{"compound": "Sb2S3", "system": "sheet, -0.75% biaxial strain in its plane", "method": "optB88-vdW", "ionization potential (IP) [eV]": 5.6}
{"compound": "GeSb2Se4", "system": "sheet", "method": "vdW-DF-cx", "remark": "doubtful", "ionization potential (IP) [eV]": 4.8}